Calculated properties

ωB97M-V//ωB97X-D3(BJ) run on gas-phase dissociative electron attachment e⁻ + PMe2Ph → PMePh + CH3⁻ (remark: not checked against measurements) finished: thermochemical threshold energy at 0 K = 2.94 eV
transition-state theory on optB88-vdW//r2SCAN+rVV10 run on non-crystalline SiO2 with 4.1 surface OH groups per square nanometer, tricarbonyl(2,3-dimethylbutadiene)ruthenium adsorbed on a full inhibitor layer of trimethoxy(propyl)silane (bound by Si(nPr)(OMe)3 + H* → SiC5H13O2* + CH4O; 2.8 per nm²), surface cell area 1.45 nm², p = 10 Pa (remark: not checked against measurements; one patch of a glass that a learned potential made; the slab has a lower form; with estimated vibrations) finished: log10 of the equilibrium fractional coverage by the intact molecule, ignoring reactions (250 °C) = -7.9
r²SCAN run on a regular Zn-O bond near the interface of amorphous Al2O3 on amorphous InGa3Zn2O8, 0.5 Å into the amorphous InGa3Zn2O8 from interface 2, total charge 0, reaction: Zn-O + H2 → Zn-H + H-O (remark: one path at one site in one model; the H2 is bound to the site; not checked against measurements) finished: reverse barrier = 0.16 eV
ωB97M-V/SMD//B3LYP-D4 run on aqueous cleavage of the Si-H bond of Si(OH)-H on an edge of a ten-atom cage cut from silicon and capped with H, as on a (100) face (a cluster model of silicon) by HF, 3 added explicit waters, c(etchant) = 1 mol/L, along the associative path (remark: this method missed its lab check) finished: Gibbs energy barrier at 25 °C (largest rise from the reactants or any minimum reached first) = 65.5 kJ/mol, log10 of the Eyring rate per bond in s⁻¹ (25 °C, 1 mol/L of etchant) = 1.3, log10 of the second-order Eyring rate constant per bond in L mol⁻¹ s⁻¹ (25 °C, dilute limit) = 1.3
HSE run on cubic Sc2O3, substitutional fluorine impurity at the oxygen site (F_{O}), lowest-energy configuration for each charge state (remark: not checked against measurements) finished: lowest principal value of the elastic dipole (positive if it expands the crystal) (charge +1, Fermi level at the valence band top) = 0.6 eV, middle principal value of the elastic dipole (positive if it expands the crystal) (charge +1, Fermi level at the valence band top) = 1.9 eV, highest principal value of the elastic dipole (positive if it expands the crystal) (charge +1, Fermi level at the valence band top) = 2.0 eV
ωB97M(2)//PBE0-D3(BJ) run on gas-phase reaction SnCl3Br → SnCl2Br + Cl finished: bond dissociation enthalpy at 298 K = 349.7 kJ/mol
scalar-relativistic CCSD(T) run on isolated Ni⁰–Ag⁰ atom pair, head-on impact, CM-frame energies, lowest electronic state obtained (remark: not checked against measurements) finished: distance of closest approach (at 1 eV) = 1.864 Å, distance of closest approach (at 3 eV) = 1.752 Å, distance of closest approach (at 10 eV) = 1.557 Å, distance of closest approach (at 100 eV) = 1.071 Å
r2SCAN+rVV10//rev-vdW-DF2 run on SiCl3I* → SiCl3* + I* step on the Si-terminated IrSi(011) slab (axes b < a < c) (remark: not checked against measurements) finished: reaction energy (each species adsorbed separately) = -1.97 eV
r²SCAN run on a-InGaZnO4 model prepared by cooling at 270 K/ps, O atom (bonded to 1 In, 1 Ga and 2 Zn; 3.97 Å from the defect) at an O vacancy holding one H (charge -1; as H on metal; the missing O was bonded to 1 In, 1 Ga and 2 Zn; nearest metals Zn at 1.7 Å, Zn at 1.8 Å, Ga at 1.8 Å, In at 2.6 Å and Zn at 3.3 Å) (remark: such values missed their lab check; a learned potential made the glass; it may ionize in a larger cell; metals trap two of the electrons, and in HSE06 such forms are almost never as stable as charge +1) finished: quadrupole coupling C_Q of ¹⁷O = 2.93 MHz, field-gradient asymmetry η = 0.64
rev-vdW-DF2 run on reaction Mo((CH3)3CN)2(N(CH3)2)2* → Mo((CH3)3CN)2(N(CH3)2)* + N(CH3)2* on Mo(110) precovered with 9.1 O per nm², 1.75 nm² of surface per periodic cell (remark: this method missed its lab check on clean surfaces' barriers; the saddle has no imaginary mode on a rigid slab) finished: energy of the transition state relative to the gas-phase reactant = -2.71 eV, energy of the transition state less that on the clean surface, both relative to the gas = 1.26 eV
HSE06 on r2SCAN geometries run on amorphous oxide of In and Zn in the atomic ratio 2:1, H atom (of a hydroxyl; nearest O at 0.974 and 2.18 Å; its O has In at 2.22 Å (which has 6 O), In at 2.24 Å (6 O), In at 2.65 Å (6 O)) at interstitial H (charge -1; as a hydroxyl; nearest metals Zn at 2.6 Å, In at 2.7 Å, In at 2.8 Å, Zn at 2.9 Å and In at 3.1 Å) (remark: such values missed their lab check, which had only other elements; a learned potential made the glass; it may ionize in a larger cell; metals trap two of the electrons, and in HSE06 such forms are almost never as stable as charge +1) finished: quadrupole coupling C_Q of ²H = 0.272 MHz, field-gradient asymmetry η = 0.02
PBEsol + non-self-consistent spin-orbit coupling on rescaled r2SCAN geometries run on RuAl (Pm-3m), free-standing 1.04 nm thick (100) film, 7 atomic layers, both faces Al-terminated, 300 K, current along [011] (remark: not checked against measurements) finished: ballistic conductance per width = 10.3 G₀/nm, ballistic conductance per cross-sectional area = 0.766 ×10¹⁵ S/m², ratio to the bulk's ballistic conductance per area = 0.573, ratio to the bulk's conductivity (at the same constant relaxation time) = 0.580